CuAl2 (space group I4/mcm), V on Al's site
functional: PBEsol on r²SCAN geometries
remark: not checked against measurements
heat of solution of vanadium (references: bulk V and bulk Al): 0.80 eV

amorphous Ga-Zn oxide (Ga:Zn = 5:1), Ga atom (with a share of the trapped electrons; neighbours O at 1.89, 1.89 and 1.91 Å; nearest metal Ga at 2.41 Å; 1.41 Å from the defect) at an O vacancy (charge 0; the missing O was bonded to 3 Ga and 1 Zn; nearest metals Ga at 1.4 Å, Ga at 1.8 Å, Zn at 2.6 Å, Ga at 2.8 Å and Ga at 3.5 Å)
functional: HSE06 ΔSCF on r²SCAN geometries
remark: not checked against measurements; a learned potential made the glass; includes a lasting rearrangement of the glass
ΔEB(Ga 2p) with respect to the pristine-film Ga average: -0.59 eV

aluminum nitride, Ge_Al–Zn_Al center, charge -1, spin 1/2, about C1 symmetry, nucleus: Al with 4 N at 1.89 to 1.90 Å, 5.22 Å from the atom with the most spin
functional: DFT-HSE06
remark: this charge is never the stable one; the isotropic part lacks core polarization
principal ²⁷Al hyperfine coupling of smallest magnitude: 13.2 MHz
²⁷Al principal hyperfine constant Aii (middle in magnitude): 13.3 MHz
aluminum-27 A-tensor principal value with the largest magnitude: 14.6 MHz

H-terminated Si(110) (one H per surface Si atom), etch step (*Si)(*SiH)SiI2 + I2(g) → (*Si)SiI3 + *SiHI (I2 breaking the Si-Si chain bond; once the site has reacted with 1 HI), 1.25 nm² supercell
functional: RPBE//r²SCAN+rVV10
remark: not checked against measurements; other bonds change too
E(product) − E(separated reactants): -2.55 eV

ordered Hf0.5Zr0.5O2 (space group Pc), Mg_Hf–V_O center, polar orthorhombic phase, alternating Hf/Zr (001) layers, charge state +1, S = 1/2, O site coordinated by 2 Hf and 1 Zr (average distance 2.11 Å), approximately C1 symmetry
functional: r²SCAN on HSE06 geometries
remark: this charge is never the stable one
net unpaired spin on all hafnium atoms combined: -0.01 electrons
net unpaired spin on all magnesium atoms combined: 0.00 electrons
net unpaired spin on all oxygen atoms combined: 1.04 electrons
net unpaired spin on all zirconium atoms combined: -0.03 electrons

TiN(111), with a full layer of NH in the places of the next N, surface Ti atom (bonded to 3 N, and to F of the adsorbate; 0.7 Å above the adsorbate-free surface's top heavy atom) beside reacted NF3 (split into F2HN (with H from the slab, with no bond to the surface) and F (on Ti)), coverage 1.08 per nm²
functional: r²SCAN on r²SCAN+rVV10 geometries
remark: an idealized termination; other products may be lower
Ti Bader charge (ground state): 2.11 e
Ti Bader charge (core-hole state, incl. hole charge): 1.78 e

SnS-type GeSe monolayer, at +4% strain along the zigzag axis with the other axis held, in a form that is relaxed from a start with the two planes slid opposite ways, and the metals close together between the chalcogens, on the polar form's lattice
functional: DFT (LDA)
remark: not checked against measurements; the gap closes, so it's sensitive to the k-mesh
total energy minus that of the polar form: 245.65 meV per 4-atom cell

diamond (111) face with all other surface sites capped by H atoms, reaction SiH2(g) → SiH2* (addition to dangling bonds; the Si atom bridges the two sites) at two neighbouring top atoms (bare C and bare C), surface cell area 0.88 nm²
functional: rev-vdW-DF2//r²SCAN+rVV10
remark: not checked against measurements; a structure isn't fully relaxed; its electronic state is in doubt
energy of the product relative to the separated reactants: -4.20 eV

aqueous peracetic acid–HF oxidation of the Ge–H bond of GeH(SiH3)2–H as a molecular model of SiGe, 3 extra waters included explicitly, relative to the preassociated etchant at 1 M, single-step oxidation path
functional: PBE0-D3(BJ)/SMD//B3LYP-D4
remark: this method missed its lab check; the change with temperature is unreliable; B3LYP-D4 and ωB97M-V disagree, so the saddle may be misplaced; ωB97M-V's barriers for Ge and SiGe are far above those from measured etch rates
log10(k_Eyring/s⁻¹) per bond at 80 °C with 1 mol/L pre-associated etchant: -2.9

Mg-substituted wurtzite ZnS (50% cation-site substitution), unstressed, disorder represented by a single Zn24Mg24S48 quasirandom cell
functional: r²SCAN+rVV10
remark: not checked against measurements
ε11^S (static, ⊥ c): 7.19
static dielectric tensor component ε33 at fixed strain: 7.66
ε∞ (E ⊥ c): 4.52
extraordinary component of the high-frequency dielectric tensor, E ∥ c: 4.61

iridium monosilicide (space group Pnma), vanadium substituting for Si, chemical-potential range limited by precipitation of the pure elements or by vacancies forming spontaneously, without other compounds as competing phases
functional: RPBE on r²SCAN geometries
remark: not checked against measurements
V impurity formation energy in the Ir-rich limit, referenced to bulk V: -0.09 eV
V impurity formation energy in the Si-rich limit, referenced to bulk V: 1.24 eV

near-interfacial V_O defect containing 2 added F atoms, a-SiO2 on a-InGaZnO4, within non-crystalline InGaZnO4, 6.3 Å from interface no. 2
functional: DFT-r2SCAN
remark: one site in one model; shallow levels aren't counted; its depth differs with its charge
only stable charge state within the gap of amorphous InGaZnO4: 0.00 e

conversion of adsorbed MoI4 and adsorbed SiI3 into adsorbed MoI3 and adsorbed SiI4 on Si-terminated Mo5Si3(110)
functional: harmonic transition-state theory on rev-vdW-DF2
remark: this method missed its lab check on barriers; close to its periodic image, so may depend on the cell's size; the saddle is only one stage's, and another may be higher; a much lower path may exist; DFT didn't follow the whole path
log10 of the forward rate coefficient in s⁻¹ per surface site at 200 °C, for unit coverages of the reactants: -10.7
log10 of the forward rate coefficient in s⁻¹ per surface site at 300 °C, for unit coverages of the reactants: -6.5
log10 of the forward rate coefficient in s⁻¹ per surface site at 400 °C, for unit coverages of the reactants: -3.6

CH3OH on Mo(321) with 7.2 preadsorbed Cl atoms per nm², 1.11 nm² surface supercell
functional: RPBE//rev-vdW-DF2
remark: the same calculation in rev-vdW-DF2 missed its lab check on clean surfaces
E_ads (negative if bound): -0.12 eV
adsorption energy penalty vs. the clean surface (positive = weaker binding): 0.33 eV

LiF (bulk) (space group Fm-3m), etch reaction LiF(s) + 2 THF(g) → LiF(THF)2(g)
functional: rev-vdW-DF2//r²SCAN+rVV10
remark: only r2SCAN+rVV10 has a lab check's verdict
overall reaction energy, normalized per atom removed: 1.20 eV

short-circuited Mo(110)/HfO2(001)/Mo(110) capacitor with a polar Pca2_1 film, 8 cation planes thick, bcc Mo strained to fit the film, abrupt single-domain model, polarization counted from cubic fluorite, with 1/2 O added and 1/2 H added for each outermost cation at its top interface, polarized away from the top interface
functional: r²SCAN+rVV10
remark: not checked against measurements; includes any change in the interface's reconstruction
energy of OH addition to the stoichiometric interface with respect to O2 and H2 at 0 K, uncorrected: -4.78 eV per OH added

gas-phase dissociative ionization e⁻ + Nb(O)HEt2 → Nb(O)HEt + C2H5⁺ + 2 e⁻
functional: ωB97M-V//ωB97X-D3(BJ)
remark: not checked against measurements
thermochemical threshold at 0 K: 10.80 eV

sinoite (disilicon dinitride oxide), B_Si–B_Si center, charge -1, spin 1/2, about C1 symmetry, nucleus: N with 1 B at 1.59 Å and 2 Si at 1.71 to 1.73 Å, 2.64 Å from the atom with the most spin
functional: PBEsol on HSE06 geometries
isotropic hyperfine parameter A_iso of ¹⁴N: 5.61 MHz
axial part b of the ¹⁴N hyperfine interaction (A∥ = a_iso + 2b): 3.14 MHz
e²Qq/h (¹⁴N): -2.12 MHz
Voronoi spin population of the atom: 0.063 electrons

iridium (space group Fm-3m), F randomly substituted for Ir, N_defects/N_sites = 2.9/100
functional: LDA on PBEsol geometries
remark: many defects may have changed form on relaxing; not fully relaxed
DOS at EF: 0.90 states/(eV atom)

gas-phase oxidative addition of PH3 to RhCl(PF3) to form RhH(PH2)Cl(PF3)
functional: PW6B95-D3(BJ)//ωB97X-D3(BJ)
remark: the same calculation in ωB97M-V missed its lab check on transition metals' reaction enthalpies; a species has a lower, rearranged form
ΔH_rxn at 298 K: -139.5 kJ/mol

2H-molybdenum diselenide, point defect Fe_i
functional: DFT-HSE06
remark: a lower state may be missing; this method missed its lab check
maximum stable charge state: 2 e

polar o-Hf0.5Zr0.5O2 co-doped on the cation sublattice with Mg (6.25%) and Nb (12.5%), 0 GPa, one Hf13Zr13Nb4Mg2O64 quasirandom supercell, spatially uniform +P to −P switching, cross-plane oxygen motion through Pbcm
functional: HSE06 on r²SCAN+rVV10 geometries
calculated E_gap (at the transition state): 4.05 eV

hydroxylated monoclinic HfO2 (-111) facet with 2.3 terminal OH and 2.3 μ-OH groups per nm², C atom (in C2H6GaO; bonded to 3 H and C) of the adsorbed product of the step O-GaEt2* + H2O → O-GaEt(OH)* + C2H6 (earlier: GaEt3 binds at O-H and loses Et as C2H6), surface coverage 0.76 nm⁻²
functional: PBEsol ΔSCF on r²SCAN+rVV10 geometries
remark: its lab check passed, but had no case like this; the product may have lower forms
EB(C 1s) (adsorbate-free surface E_vac = 0, calibrated to one experimental line): 290.13 eV

clean rutile SnO2(110) surface after O → 2 F exchange at 1.6 O sites per nm², reaction O(surface) + 2 HF(g) → 2 F(surface) + H2O(g), surface unit cell of 1.29 nm²
functional: (RPA+rSE)@PBEsol//r²SCAN+rVV10
remark: not checked against measurements; sensitive to the slab's thickness
mean ΔE_rxn from zero up to this coverage: -1.98 eV